Computed values

When the gas-phase dissociative electron attachment e⁻ + GeMe(SiH3) → Ge(SiH3) + CH3⁻ is calculated with ωB97M-V//ωB97X-D3(BJ) (remark: not checked against measurements), the thermochemical threshold at 0 K is 2.60 eV. When the Al2O3/Si(001) heterostructure (interface 1, the upper (001) face of Si against Al2O3) is calculated with HISS (remark: one small model of the interface; the same calculation in HSE06 missed its lab check), the VBM difference, Si minus amorphous Al2O3 is 2.62 eV and the E_CBM(a-Al2O3) − E_CBM(Si) is 2.48 eV. When the reaction O-H* + O-AlCl2* → (O)2AlCl* + HCl (later ligand exchange; following O-H* + AlCl3 → O-AlCl2* + HCl; the grafted Al is bonded to one O and one OH of the surface) on amorphous SiO2 with a surface OH concentration of 4.1 per nm² (periodic surface cell, 1.45 nm²) is calculated with ωB97M-V//r2SCAN+rVV10 with a CCSD(T) cluster correction (remark: r2SCAN+rVV10 missed its lab check on barriers; one patch of a glass that a learned potential made; other bonds change too), the reverse barrier from the adsorbed products is 0.27 eV and the maximum uphill energy along the full pathway through desorption, from any state to any later one is 1.78 eV. We ran B2GP-PLYP-D3(BJ)//ωB97X-D3(BJ) on the gas-phase dissociative electron attachment e⁻ + SeH(SiMe3) → Se(SiMe3) + H⁻ (remark: not checked against measurements) and found that its thermochemical threshold at 0 K is 2.68 eV. When an ordered monolayer of the sulfonic acid C4H10O3S (R-SO3H → RSO3* + H*, R = butyl, H* on a surface anion) on α-Al2O3 (surface orientation (0001), no adsorbates) (5.11 molecules/nm², 1 per cell) is calculated with optB88-vdW on rev-vdW-DF2 geometries (remark: this kind of calculation missed its lab check; such changes were mostly too negative), the vacuum level shift ΔE_vac on coating, excluding band bending is -2.05 eV. We ran r2SCAN+rVV10 on a freestanding (110)-oriented tetragonal ZrO2 (P42/nmc) thin film with a thickness of 8 cation layers (indices based on a 3.6 × 3.6 × 5.2 Å unit cell, F substituted for 2 O per 26 Å² on each face, 2 F per O removed) (remark: not checked against measurements; it may have no barrier to the lower form; only metastable) and found that its cation Bader charge averaged over cation layer 1 on both sides (layer 1 = outermost) is 2.78 e, its cation Bader charge averaged over cation layer 2 on both sides (layer 1 = outermost) is 2.68 e, its cation Bader charge averaged over cation layer 3 on both sides (layer 1 = outermost) is 2.68 e and its cation Bader charge averaged over cation layer 4 on both sides (layer 1 = outermost) is 2.69 e. When the gas-phase dissociation B(OMe)3 → B(OMe)2 + OCH3 is calculated with ωB97M-V//ωB97X-D3(BJ) (remark: not checked against measurements), the bond dissociation energy at 0 K is 5.79 eV. When gaseous Co(OH)2⁻ (anion of: dihydroxocobalt) is calculated with ωB97M-V//ωB97X-D3(BJ), the ground-state 2S + 1 value is 3. We ran r2SCAN-D4//ωB97X-D3(BJ) on the gas-phase dissociative ionization e⁻ + ZrCl3(NCO) → ZrCl2(NCO)⁺ + Cl + 2 e⁻ (remark: not checked against measurements) and found that its thermochemical threshold at 0 K is 12.53 eV. When a Si atom (bonded to 1 F at 1.60 Å and 3 C at 1.83 to 1.86 Å; bonded to the added F; 0.9 Å into the 4H-SiC from the interface) at a Si dangling bond (backed by three C) with added F (charge 0; 0.2 Å into the 4H-SiC from the interface) in a stack of SiO2 on 4H-SiC(11-20) is calculated with r2SCAN ΔSCF on HSE06 geometries (remark: atoms' shifts narrowly missed their lab check; one small model of the interface; the frozen core made Si's shifts 12% too large in test molecules), the Si 2p binding energy shift with respect to the average in the interior of defect-free 4H-SiC is 0.75 eV. We ran LAK + Landauer transport on O interstitial at the asymmetric 64° (8 -9 1 12)/(3 2 -5 -18) grain boundary in hcp Ru (position 30 in the MLIP stability order of 159 sites (most stable = 1), coverage of 0.8 solute atoms per nm²) (remark: the same calculation in r2SCAN missed its lab check on pure metals' clean boundaries) and found that its additional specific resistance due to the solute is 0.027 fΩ m², its Sharvin-corrected specific resistance is 0.725 fΩ m², its electron reflection coefficient R (mean), (8 -9 1 12) side incidence is 54.7 %, its electron reflection coefficient R (mean), (3 2 -5 -18) side incidence is 56.6 % and its G/A (Landauer) is 0.7678 ×10¹⁵ S/m². When wurtzite-structure ZnO with 8.33% of its cation sites occupied by Ca (unstressed, disorder represented by a single Zn44Ca4O48 quasirandom cell) is calculated with r2SCAN+rVV10 (remark: not checked against measurements), the low-frequency dielectric constant for E ⊥ c, clamped cell is 8.54 and the εzz (static, z ∥ c) at constant strain is 9.66. When the aqueous equilibrium [Bi(H2O)8]³⁺ + C3H3N2⁻ ⇌ [Bi(C3H4N2)(OH)(H2O)5]²⁺ + 2 H2O (ligand, in any protonation state: imidazole) is calculated with LC-ωPBE-D3(BJ)/SMD//B3LYP-D4 with no outer waters (remark: the same calculation in ωB97M-V/SMD missed its lab check; the method's mean absolute error on like measurements is 8.8 log units), the log10 K_assoc at T = 25 °C is 24.8. We ran r2SCAN-D4/SMD//B3LYP-D4 with no outer waters on the binding of F⁻ to [BiF4(H2O)]⁻ in water to give [BiF5]²⁻ and H2O (remark: the same calculation in ωB97M-V/SMD missed its lab check; the method's mean absolute error on like measurements is 8.8 log units) and found that its log10 K_assoc at T = 25 °C is 9.6. When adsorbed H2 on Rh(211) is calculated with rev-vdW-DF2 (remark: this method missed its lab check on binding energies), the ΔG of adsorption at 200 °C and a pressure of 10 Pa, harmonic adsorbate model is 0.33 eV, the ΔG of adsorption at 300 °C and a pressure of 10 Pa, harmonic adsorbate model is 0.52 eV and the ΔG of adsorption at 400 °C and a pressure of 10 Pa, harmonic adsorbate model is 0.71 eV. We ran PW6B95-D3(BJ)//ωB97X-D3(BJ) on gaseous Mo(OHCH2O)(OH)F2 (remark: the singlet is spin-contaminated, so the true gap may be twice this) and found that its ΔEST (singlet minus triplet) is 32.6 kJ/mol.